crystal & symmetry & case & method & remark & result & experiment \\
\hline
WMo3N4 & P-3m1 & neutral W vacancy, 32-atom cell, from the pure elements & WC & doubtful: it includes the strain energy of another functional's geometry & E_f -0.6 eV & - \\
Ga2NAs(11-20) slab & R3m & 7.3 Å thick layer & revPBE+D3(BJ) & - & computed minimum direct band gap 0.602 eV & - \\
Cu2ScGaO4 & P-3m1 & V_Sc (q = 0), simulation box of 32 atoms & GGA-PBE & - & mean radial shift ⟨Δr⟩ of the defect's first neighbours (negative if inward) 0.166 angstrom; max. displacement of host atoms 0.166 angstrom & - \\
InAlPBi(11-20) slab & R3m & 4.3 Å thick layer & SevenNet-0 (machine-learned potential) & - & surface energy 0.3 J m⁻² & - \\
CaZnO2(11-20) slab & R-3m & 4.8 Å thick layer & GGA-PBEsol & - & CBM depth below vacuum 3.0 eV & - \\
ordered Hf0.5Ti0.5N(110) slab & P4/mmm & 4.4 Å thick layer & GGA-PBE & - & surface energy 1.4 J m⁻² & - \\
TiVO4 & Pmn21 & (100) surface, 5.8 Å film & MACE-MPA-0 (machine-learned potential) & - & surface energy 0.9 J m⁻² & - \\
α-PbO2-type GeO2(001) slab & Pbcn & 9.6 Å thick layer & GGA-PBEsol & - & computed minimum direct band gap 2.368 eV & bulk GeO2 (rutile, P42/mnm): band gap = 4.6 eV \\
Sr2Pb2Bi2AsCl3 & Cm & - & GGA-PBE & - & ρ 6.034 g/cm^3; nearest-neighbor distance averaged over all atoms 2.986 angstrom; cell length a 17.22 angstrom; b 4.626 angstrom; c 8.705 angstrom; ∠(a, c) of the conventional cell 109.3 deg & - \\
AgCuS & Cmcm & Mn_Cu, +1.5% biaxial strain in the (001) plane, 1/8 doping & GGA-PBE & - & net magnetic moment of the simulation cell (spin only) 4 μ_B; largest local magnetic moment (spin contribution) 3.659 μ_B & - \\
delafossite CuInO2 & - & Sc_In, 1 in every 7 substituted & GGA-PBEsol & - & cell length a 3.298 angstrom; c 17.27 angstrom; avg. dopant–NN distance (6 neighbors) 2.128 angstrom; volume change per atom -0.958 % & - \\
güggenite (MgCu2O3) & - & (100) face, 8.1 Å thick layer & GGA-PBE & - & nearest-neighbor distance averaged over all atoms 1.902 angstrom; slab thickness between the outermost nuclei 6.334 angstrom; minimum interatomic distance 1.827 angstrom & - \\
SrAl2Si2 & P-3m1 & Al_i (q = 0), 30 atoms per supercell, pure elements as reference & GGA-PBEsol & - & E_f 0.8 eV & - \\
moganite (SiO2) & C2/c & (001) surface, 10.3 Å film & BKS (force field) & doubtful & surface energy 3.1 J m⁻² & SiO2 (phase not stated): mean surface energy = 0.2577 J/m² (powder, filler surface in air, sum of dispersion and polar components, gravimetric wetting measurement) \\
InAlO3(11-20) slab & R3c & 10.3 Å thick layer & GGA-PBE & - & CBM depth below vacuum 4.7 eV & - \\
Ti5NbRu6 & I4/mmm & - & r²SCAN & - & cell length a 4.364 angstrom; c 18.51 angstrom & - \\